compound  system  method  remark  result
Zn(hfac) adsorbed on Ru(0001)  hfac: hexafluoroacetylacetonate  rev-vdW-DF2  some starts fell apart, so it may be short-lived  sum of net atomic Bader charges over the adsorbate -0.95 e; work function change upon adsorption at one adsorbate per 1.59 nm² 0.03 eV; highest harmonic vibrational frequency of the adsorbate 3050 cm^-1
Si2H6 adsorbed on hydroxylated monoclinic HfO2(-111) with 2.3 × 10¹⁴ terminal and 2.3 × 10¹⁴ bridging OH per cm²  non-dissociative adsorption, θ = 0.76 nm⁻²  r2SCAN+rVV10  some Bader basins are ill defined  adsorbate charge state from Bader charge analysis (net charge, electron gain negative) 0.19 e
Cl* on Rh(111) with 6.0 pre-adsorbed N* per nm²  slab area 1.01 × 10⁻¹⁴ cm² per cell  rev-vdW-DF2  the layer has a lower arrangement that the search missed  sum of net atomic Bader charges over the adsorbate -0.34 e; work function change upon adsorption, ΔΦ -0.04 eV; highest harmonic vibrational frequency of the adsorbate 239 cm^-1
CF3COOH adsorbed on Si(100)-(2×1), with one OH and one H on each dimer, and every OH on the same side of the row  coverage 0.85 per nm², intact  r2SCAN+rVV10  at best metastable, as a reacted form is lower in r2SCAN+rVV10  adsorbate charge state from Bader charge analysis (net charge, electron gain negative) -0.06 e; adsorption-induced change in vacuum level, ΔE_vac 0.32 eV
acetylacetone (enol) adsorbed on amorphous SiO2 with 4.1 Si-CH3 per nm²  coverage 0.69 per nm², intact  r2SCAN+rVV10  one small patch, and a learned potential made the glass; at best metastable, as a reacted form is lower in r2SCAN+rVV10  adsorbate charge state from Bader charge analysis (net charge, electron gain negative) 0.01 e; adsorption-induced change in vacuum level, ΔE_vac -0.27 eV
W(CO)6 on F- and NH-terminated β-Si3N4(0001) (6.0 and 6.0 per nm², respectively)  non-dissociative adsorption, θ = 0.67 nm⁻²  r2SCAN+rVV10  -  adsorbate charge state from Bader charge analysis (net charge, electron gain negative) 0.01 e; adsorption-induced change in vacuum level, ΔE_vac -0.10 eV
MoO(CH2CHCH2)/Mo(111)  -  rev-vdW-DF2  -  sum of net atomic Bader charges over the adsorbate -1.30 e; work function change upon adsorption at one adsorbate per 1.2 nm² -0.29 eV; highest harmonic vibrational frequency of the adsorbate 3052 cm^-1
CF3 adsorption complex on fully NH-terminated TiN(111), the NH sitting in the following N layer positions  non-dissociative adsorption, θ = 1.08 nm⁻²  r2SCAN+rVV10  an idealized termination; a bond of the surface opens  adsorbate charge state from Bader charge analysis (net charge, electron gain negative) 0.09 e; adsorption-induced work function change 0.88 eV; absolute Hirshfeld spin moment of the adsorbate 0.00 Bohr magnetons
CCHCCHC/Co(0001)  -  rev-vdW-DF2  -  sum of net atomic Bader charges over the adsorbate -1.36 e; work function change upon adsorption at one adsorbate per 0.85 nm² -0.39 eV; highest harmonic vibrational frequency of the adsorbate 2985 cm^-1
NiCp2 adsorbed on bare C54-TiSi2(001)  non-dissociative adsorption, θ = 0.64 nm⁻²  r2SCAN+rVV10  partly dissociated, with a bond stretched by over 18%; the thin slab distorts; the surface is metastable, as it has a lower form; a bond of the surface opens  adsorbate charge state from Bader charge analysis (net charge, electron gain negative) -1.37 e; adsorption-induced work function change -0.05 eV; absolute Hirshfeld spin moment of the adsorbate 0.00 Bohr magnetons
CH3C(CH2)NC adsorbed on Ni(111)  -  rev-vdW-DF2  -  sum of net atomic Bader charges over the adsorbate -0.61 e; work function change upon adsorption at one adsorbate per 0.85 nm² -0.67 eV; highest harmonic vibrational frequency of the adsorbate 3040 cm^-1
acetic acid adsorbed on amorphous Al2O3 with 7.2 OH per nm²  non-dissociative adsorption, θ = 0.90 nm⁻²  r2SCAN+rVV10  one small patch, and a learned potential made the glass; the surface is metastable, as it has a lower form  adsorbate charge state from Bader charge analysis (net charge, electron gain negative) -0.07 e; adsorption-induced change in vacuum level, ΔE_vac -0.56 eV